Computed values

We ran HSE06 hybrid DFT on an interstitial C atom (C_{i}) in Si-I (charge state +1, total spin 1/2, approximate point group C2v) and found that its net spin on all the C atoms is 0.57 electrons and its net spin on all the Si atoms is 0.43 electrons.

We ran PBEsol on HSE06 geometries on a C–P defect pair (C_{O}–P_{Si}) in quartz (SiO2) [P3_221, no. 154] (spin-1/2 center with charge 0 and roughly C1 symmetry) and found that its net spin on all the C atoms is 0.75 electrons, its net spin on all the O atoms is 0.16 electrons, its net spin on all the P atoms is 0.06 electrons and its net spin on all the Si atoms is 0.03 electrons.

When a C–vacancy defect pair (C_{Si}–V_{Si}) in 4H-SiC (4H, charge state -1, S = 3/2, hexagonal and quasi-cubic Si sites, approximately Cs symmetry) is calculated with PBEsol on HSE06 geometries, the net spin on all the C atoms is 2.76 electrons and the net spin on all the Si atoms is 0.24 electrons.

When C on the O site (C_{O}) in beta-Ga2O3 [C2/m, no. 12] (S = 1/2 center of charge +1 and roughly Cs symmetry, on the O site coordinated by 3 Ga at 1.87 Å on average) is calculated with PBEsol on HSE06 geometries (remark: this charge is never the stable one), the net spin on all the C atoms is 0.54 electrons, the net spin on all the Ga atoms is 0.12 electrons and the net spin on all the O atoms is 0.33 electrons.

When an interstitial H atom (H_{i}) in diamond (C) (0 charge state, S = 1/2, near-D3d symmetry) is calculated with r²SCAN on HSE06 geometries, the net spin on all the C atoms is 0.89 electrons and the net spin on all the H atoms is 0.11 electrons.

We ran r²SCAN on HSE06 geometries on an interstitial C atom (C_{i}) in m-ZrO2 (spin-1/2 center with charge +1 and roughly C1 symmetry) (remark: this charge is never the stable one) and found that its net spin on all the C atoms is 0.56 electrons, its net spin on all the O atoms is 0.29 electrons and its net spin on all the Zr atoms is 0.15 electrons.

We ran HSE06 hybrid DFT on a C–vacancy defect pair (C_{Si}–V_{Si}) in zinc-blende SiGe (spin-1/2 center in the ordered alloy, -1 charge state, symmetry close to Cs) (remark: the ground state is unsure; may be spin-contaminated) and found that its net spin on all the C atoms is -0.04 electrons, its net spin on all the Ge atoms is 0.68 electrons and its net spin on all the Si atoms is 0.36 electrons.

We ran HSE06 hybrid DFT on a C–O defect pair (C_{N}–O_{i}) in beta-Si3N4 [P6_3/m, no. 176] (S = 1/2 center of charge 0 and roughly Cs symmetry, on the N site coordinated by 3 Si at 1.74 Å on average) and found that its net spin on all the C atoms is 0.13 electrons, its net spin on all the N atoms is 0.09 electrons, its net spin on all the O atoms is 0.67 electrons and its net spin on all the Si atoms is 0.11 electrons.